With r2SCAN+rVV10, we obtain for the lithium interstitial in ordered GeSe₀.₇₅S₀.₂₅ (No. 2) (alloy with ordered site occupancies) a closest lithium–sulfur distance, charge state +1 of 2.34 Å.